Simulation summary

* KRb2BiF6 (space group R3, #146): r2SCAN (remark: doubtful: the cell and its end members may not have kept one structure) energy of mixing from Rb3BiF6 and K3BiF6 in the R3 structure 3.157 meV/atom